{"compound": "InGaZnO4 (amorphous)", "system": "O atom (bonded to 1 In, 1 Ga and 1 Zn; 3.37 Å from the defect) at interstitial H (charge +1; as a hydroxyl; nearest metals In at 2.3 Å, Ga at 2.4 Å, In at 2.5 Å, Ga at 2.6 Å and Ga at 2.9 Å)", "method": "r²SCAN", "remark": "not checked against measurements; a learned potential made the glass; without the cell's charged background, about 0.2 eV higher per unit of positive charge; with the core hole its sign may differ", "initial-state O 1s binding-energy shift (relative to its element's mean in the defect-free film) [eV]": 0.05, "initial-state O 1s binding-energy shift (relative to the same atom without the defect) [eV]": 0.05}